Within LDA, CdMnTe2 in Cm (+2% biaxial strain in the (001) plane) is found to have a largest local spin magnetic moment μ$_{spin}$ of 4.666 μB.
Within LDA, K$_2$MnCl$_4$Br$_2$ in No. 139 (+2.4% uniaxial strain along [001], other dimensions held) is found to have a largest local spin magnetic moment μ$_{spin}$ of 2.785 μB, a MCA energy (positive for easy-axis anisotropy) of -0.040 meV/atom, a magnetocrystalline anisotropy energy per unit volume (positive values favor an easy axis) of -0.239 MJ/m³ and an orbital magnetic moment of the most magnetic element of 0.001 μB.
Within HSE06, Mn2Cl2BrI in R3m (-0.5% uniaxial strain along [0001]) is found to have a largest local spin magnetic moment μ$_{spin}$ of 4.582 μB.
Within r2SCAN+rVV10, Mo$_3$VSe$_8$ in No. 187 is found to have a largest local spin magnetic moment μ$_{spin}$ of 1.099 μB.
Within OFR2, NiRhF$_6$ in No. 148 is found to have a largest local spin magnetic moment μ$_{spin}$ of 1.734 μB.
Within HSE06, CoNiZnO$_4$ in No. 74 is found to have a largest local spin magnetic moment μ$_{spin}$ of 0.891 μB.
Within HSEsol, Y$_2$MnS$_4$ in No. 227 (+3% uniaxial strain along [001]) is found to have a largest local spin magnetic moment μ$_{spin}$ of 4.464 μB.
CsRb$_2$RhO$_4$ in No. 119 was studied in SCAN+rVV10, where its largest local spin magnetic moment μ$_{spin}$ equals 0.930 μB.